Calculated properties

compound; space group; case; theory; remark; result
melt-quenched amorphous InGaZnO₄ (quench rate 3 K/ps); -; "O atom (bonded to 2 In and 2 Zn; 3.68 Å from the defect) at an O vacancy holding two H (charge 0; as two H on metals; the missing O was bonded to 2 In and 1 Ga; nearest metals Ga at 1.9 Å, In at 2.0 Å, In at 2.5 Å, Zn at 3.1 Å and Ga at 3.4 Å)"; DFT-r2SCAN; "not checked against measurements; a learned potential made the glass; with the core hole its sign may differ"; "initial-state O 1s core-level shift (CLS) from the mean O binding energy in the defect-free film -0.09 eV; change in the atom's initial-state O 1s binding energy on introducing the defect 0.10 eV"
In-Ga-Zn oxide (amorphous, 1:2:1 metal atomic ratio); -; O atom (bonded to 1 In, 1 Ga and 1 Zn at 1.84 to 2.07 Å), defect-free, melt-quenched sample 2; r²SCAN with semicore states; "such values missed their lab check; a learned potential made the glass"; electric quadrupole coupling constant C_Q of the O-17 nucleus 4.79 MHz
alpha-quartz SiO2; P3221; Mg on Si's site next to Mg on Si's site, charge -2; DFT-r2SCAN; such values missed their lab check; "O 1s EB(defective) − EB(pristine) in the initial-state picture for an atom 1.3 Å from the defect centre -1.19 eV; O 1s EB(defective) − EB(pristine) in the initial-state picture for an atom 1.9 Å from the defect centre -0.45 eV; O 1s EB(defective) − EB(pristine) in the initial-state picture for an atom 2.0 Å from the defect centre -2.65 eV; O 1s EB(defective) − EB(pristine) in the initial-state picture for an atom 2.3 Å from the defect centre -3.86 eV; O 1s EB(defective) − EB(pristine) in the initial-state picture for an atom 2.6 Å from the defect centre -3.65 eV; O 1s EB(defective) − EB(pristine) in the initial-state picture for an atom 3.2 Å from the defect centre -3.56 eV"
unfunctionalized a-HfO₂; -; reaction Hf(NMe2)4 → Hf(NMe2)3* + NMe2* (dissociative adsorption), periodic cell with a 1.19 nm² cross section; r²SCAN+rVV10; "one patch of a glass that a learned potential made; charges from the smooth valence density"; total Bader charge of the atoms that came from the gas (with the products adsorbed) 0.17 e
gaseous IrI2; -; name: iridium diiodide; ωB97M-V//ωB97X-D3(BJ); a ground state's spin is unsure; ΔE_relax (cation, neutral geometry → cation geometry) -0.19 eV
alpha-GeTe; R3m; F on Te's site; r²SCAN+rVV10 with HSE06 band edges; "spin-orbit coupling matters here, and is left out; this method missed its lab check"; "trap level Et − Ev (+/-) 0.52 eV; trap depth Ec − Et (+/-) 0.20 eV"
one Li atom on a perfect InSe monolayer without a substrate; -; -; RPBE on r²SCAN+rVV10 geometries; "the same calculation in r2SCAN+rVV10 missed its lab check; may not be converged"; "maximum binding energy over all sites, relative to the free atom (positive = bound) 1.44 eV; ETS − E_free atom for penetration through the sheet -0.30 eV"
atomic oxygen overlayer on the cobalt (0001) surface; -; simulation cell of 0.85 nm² in the surface plane; r²SCAN+rVV10//rev-vdW-DF2; not checked against measurements; "average formation energy per adsorbate with respect to O₂ gas, 1.2 adsorbates/nm² -2.83 eV; average formation energy per adsorbate with respect to O₂ gas, 18.8 adsorbates/nm² -1.83 eV"
an adlayer of Me-amd on Al/Rh-terminated RhAl(110); -; 1.77 nm² cell, Me-amd: N,N'-dimethylacetamidinate; RPBE//rev-vdW-DF2; not checked against measurements; "integral formation energy per adsorbate at 0.6 nm⁻² coverage, vs. CH₄(g), NH₃(g) and H₂(g) 5.12 eV; integral formation energy per adsorbate at 1.1 nm⁻² coverage, vs. CH₄(g), NH₃(g) and H₂(g) 5.37 eV; integral formation energy per adsorbate at 1.7 nm⁻² coverage, vs. CH₄(g), NH₃(g) and H₂(g) 5.39 eV; integral formation energy per adsorbate at 2.3 nm⁻² coverage, vs. CH₄(g), NH₃(g) and H₂(g) 5.46 eV; integral formation energy per adsorbate at 2.8 nm⁻² coverage, vs. CH₄(g), NH₃(g) and H₂(g) 5.49 eV; integral formation energy per adsorbate at 3.4 nm⁻² coverage, vs. CH₄(g), NH₃(g) and H₂(g) 5.65 eV"
the aqueous conversion of [In(HS)(H2O)5]²⁺ (distorted octahedral, singlet) to [In(HS)(H2O)6]²⁺ (pentagonal bipyramidal, singlet); -; "balanced by liquid water; ligand, in any protonation state: sulfide"; LC-ωPBE-D3(BJ)/SMD//B3LYP-D4 with no outer waters; not checked against measurements; ΔG°(25 °C) 23.6 kJ mol⁻¹
unsupported (001) nanosheet comprising 8 cationic layers of antipolar Pbca-ZrO₂; -; indices based on a 10.1 × 5.3 × 5.1 Å unit cell, bare surfaces; r²SCAN on r²SCAN+rVV10 geometries; not checked against measurements; "surface energy per unit area (mean of both faces) 1.78 J m-2; energy with respect to the bulk monoclinic (P21/c) phase 408.0 meV per cation; E_rel of the parent crystal (reference: bulk monoclinic P21/c) 39.8 meV per cation; absolute electrostatic potential energy difference between the vacuum regions on either side of the slab 0.00 eV"
K_i in amorphous Ta₂O₅; -; εF = Eg/2, referenced to the VBM; PBEsol on r²SCAN geometries; "not checked against measurements; a learned potential made the glass"; q of the most stable charge state 1 e
product complex of the gas-phase silylation Rh(hfac)(CO)2 + SiH4 → Rh(SiH3)(CO)2 + Hhfac; -; "singlet; Hhfac: hexafluoroacetylacetone (enol), hfac: hexafluoroacetylacetonate"; PBE0-D3(BJ)//ωB97X-D3(BJ); not checked against measurements; enthalpy at 298 K with respect to the infinitely separated reactants 24.1 kJ mol⁻¹
gas-phase dissociative electron attachment e⁻ + Me2S → CH3SCH2 + H⁻; -; parent molecule: dimethyl sulfide; r²SCAN-D4//ωB97X-D3(BJ); not checked against measurements; thermochemical threshold Eth(0 K) 3.06 eV
gas-phase ion-pair formation e⁻ + SiH3(iBu) → SiH2(iBu)⁺ + H⁻ + e⁻; -; -; CCSD(T)//ωB97X-D3(BJ); not checked against measurements; thermochemical threshold Eth(0 K) 9.98 eV
the reaction Ti(CH3CH(CH3)O)(NH3)* → Ti(NH3)* + CH3CH(CH3)O* on N/Ti-terminated TiN(100); -; -; optB88-vdW//rev-vdW-DF2; "the same calculation in rev-vdW-DF2 missed its lab check; the top lies below the separated reactants or products"; transition-state energy relative to the adsorbed reactant 1.06 eV
nitrogen vacancy (V_N) in the vicinity of the Al₂O₃/Al₀.₂₅Ga₀.₇₅N(0001) interface; -; 1.5 Å into the Al0.25Ga0.75N from interface 1, the Ga face, (0001), of Al0.25Ga0.75N against Al2O3, total charge +2, reaction: H in the N vacancy → the vacancy + H on a nearby anion; r²SCAN + harmonic transition-state theory; "one path at one site in one model; the products have a lower arrangement; only H's modes are counted; no tunnelling; not checked against measurements"; "H/D KIE for the reverse step at 125 °C 5.4; H/D KIE for the reverse step at 400 °C 2.8"
clean (111) facet of Cu; -; "reaction [C5H4N]* + Hf(NEtMe)4 → NEtMe* + [C5H4N]Hf(NEtMe)3* (Hf(NEtMe)4 = tetrakis(ethylmethylamido)hafnium) at a full inhibitor layer of pyridine (bound by pyridine → C5H4N* + ½ H2; 4.7 per nm²), supercell area 1.48 nm², p_gas = 10 Pa"; transition-state theory on r²SCAN+rVV10; "not checked against measurements; a surface atom is drawn up, over an unknown barrier; from a constrained structure, not a true saddle; the final products' energy is unknown; with estimated vibrations"; "log10 of the site-normalised net rate (s⁻¹) at 150 °C, parallel reactions not considered -42.2; log10 of the site-normalised net rate (s⁻¹) at 250 °C, parallel reactions not considered -34.9; log10 of the site-normalised net rate (s⁻¹) at 350 °C, parallel reactions not considered -30.0"
reaction N(CH3)2* + N2H4* → HN(CH3)2* + NH2NH* on Mo/N-terminated β-Mo2N(001); -; -; rev-vdW-DF2; not checked against measurements; reaction energy with each species adsorbed separately -0.59 eV
the gas-phase dissociation Cl2O → ClO + Cl; -; -; PBE0-D3(BJ)//ωB97X-D3(BJ); not checked against measurements; bond dissociation energy (BDE) at 0 K 1.35 eV
orthorhombic CoSb₂; -; r²SCAN meta-GGA geometry, axes labelled b, a, c from longest to shortest; LAK; -; "ballistic conductance per unit area across the (001) plane 0.442 ×10¹⁵ S/m²; ballistic conductance per unit area across the (100) plane 0.183 ×10¹⁵ S/m²; ballistic conductance per unit area across the (010) plane 0.184 ×10¹⁵ S/m²; ballistic conductance per unit area across the (110) plane 0.187 ×10¹⁵ S/m²; ballistic conductance per unit area across the (101) plane 0.393 ×10¹⁵ S/m²; ballistic conductance per unit area across the (011) plane 0.396 ×10¹⁵ S/m²"
the aqueous cleavage of the Si-C bond of Si(OSiH3)(OH)2-CH3 (a cluster model of a low-k organosilicate) by F⁻; -; 3 further explicit waters, etchant at 1 mol/L, associative path; ωB97M-V/SMD//B3LYP-D4; this method missed its lab check; "in vacuo electronic energy contribution to the free energy of activation at 25 °C 12.9 kJ mol⁻¹; continuum solvation contribution to the Gibbs energy of activation at 25 °C 89.3 kJ mol⁻¹; contribution of the zero-point energy change to the free energy of activation at 25 °C 2.4 kJ mol⁻¹; ΔH‡_thermal (25 °C, excl. ZPE) -3.8 kJ mol⁻¹; contribution of the entropy of activation to ΔG‡ at 25 °C (−TΔS‡) 63.4 kJ mol⁻¹"
the gas-phase dissociation SiFCl2⁺ → SiCl2 + F⁺; -; -; ωB97M-V//ωB97X-D3(BJ); not checked against measurements; dissociation energy D_0 13.85 eV
Al(CH₃CH(CH₂)CH₃)3Cl* + ScCl₂* → Al(CH₃CH(CH₂)CH₃)2Cl* + Sc(CH₃CH(CH₂)CH₃)Cl₂* on the Al/Sc-terminated Al₃Sc(111) surface; -; -; rev-vdW-DF2; this method puts whole depositions too far uphill; reaction energy with each species adsorbed separately -0.89 eV
neutral complex [Zn(S₂O₃)(H₂O)₅] in water; -; "octahedral, singlet, ligand bound by 1 S; ligand, in any protonation state: thiosulfate"; B3LYP-D4/C-PCM with no outer waters; -; "O-H bond distance (most positive H) 0.971 Å; ZPE 361.2 kJ mol⁻¹; number of atoms directly bonded to the zinc atom 6"
neutral complex [NbO(NO₃)(OH)₂(H₂O)₂] in water; -; "distorted octahedral, singlet, ligand bound by 1 O; ligand, in any protonation state: nitrate"; ωB97M-V/SMD//B3LYP-D4 with no outer waters; -; "highest occupied orbital eigenvalue εH -10.614 eV; LUMO energy (may be a diffuse state) 0.508 eV; gas-to-solution transfer energy (continuum solvent model) -147.4 kJ mol⁻¹; net dipole moment 8.32 D"
decomposition of surface-bound CH₃OH to surface-bound CH₃O and H on Mo(110) with 10.7 coadsorbed F atoms per nm²; -; simulation cell of 1.12 nm² in the surface plane; r²SCAN+rVV10//rev-vdW-DF2; "the same calculation in rev-vdW-DF2 missed its lab check on clean surfaces' barriers; the layer has a lower arrangement that the search missed; the barrier may be too high, as the path starts above the reactants' lowest state; counts from the reactant's rearranged layer; the top may be too high, as its layer is in a higher form than the reactant's; any barrier to entering the layer is left out"; transition-state level on the energy profile, with the gas-phase reactant as zero -0.63 eV
gas-phase reaction IrF6 + NH3 → IrF5(NH2) + HF; -; -; transition-state theory on CCSD(T)//PBE0-D3(BJ); "not checked against measurements; the barrier from the reactants' complex may be much higher"; "log10 of the pseudo-first-order rate constant in s⁻¹ at 100 Pa of co-reactant and 200 °C -4.7; log10 of the pseudo-first-order rate constant in s⁻¹ at 100 Pa of co-reactant and 300 °C -3.0; log10 of the pseudo-first-order rate constant in s⁻¹ at 100 Pa of co-reactant and 400 °C -1.7"
the reaction CH3CH* → CH2CH* + H* on Si-terminated PtSi(011) (axes b < a < c); -; -; harmonic transition-state theory on rev-vdW-DF2; this method missed its lab check on barriers; "log10 of the forward rate constant in s⁻¹ at 200 °C 9.9; log10 of the forward rate constant in s⁻¹ at 300 °C 10.4; log10 of the forward rate constant in s⁻¹ at 400 °C 10.8; log10 of the reverse rate constant in s⁻¹ at 300 °C, per site at unit coverages 4.5"
the aqueous oxidation of the Si-H bond of Si(GeH3)2(OH)-H (a cluster model of SiGe) by peracetic acid; -; 3 further explicit waters, etchant at 1 mol/L, an alternative to the lowest path found, one-step oxidation; PBE0-D3(BJ)/SMD//B3LYP-D4; this method missed its lab check; activation free energy at 25 °C (largest rise from the reactants or any earlier minimum) 96.5 kJ mol⁻¹
Cu₂O(100) with a bridging OH density of 5.6 nm⁻², as a model of the native oxide on Cu; -; "reaction [C5H7O2]* + Ru(tmm)(CO)3 → [C5H7O2]Ru(tmm)(CO)2* + CO (Ru(tmm)(CO)3 = tricarbonyl(trimethylenemethane)ruthenium) at a full inhibitor layer of acetylacetone (enol) (bound by Hacac + OH* → C5H7O2* + H2O; 2.8 per nm²), lateral cell area: 1.43 nm²"; r²SCAN+rVV10; an unconfirmed saddle; "q_Bader of the reacting O atom at the transition state -1.19 e; q_Bader of the reacting Ru atom at the transition state 0.91 e; q_Bader of the reacting C atom at the transition state 1.11 e"
gas-phase dissociative electron attachment e⁻ + MoCp2(OMe) → MoCp(OMe)⁻ + Cp; -; -; PBE0-D3(BJ)//ωB97X-D3(BJ); not checked against measurements; thermochemical threshold Eth(0 K) 2.81 eV